Task: estimate the r2SCAN+rVV10//rev-vdW-DF2 result for the Rh(CHD)* → Rh* + CHD* step on Rh(100) (chd: 1,3-cyclohexadiene) (remark: the same calculation in rev-vdW-DF2 missed its lab check; the barrier may be far too high, as the path may not begin at the reactant's lowest pose; DFT didn't follow the whole path).
Answer: forward activation barrier from the adsorbed reactant 1.77 eV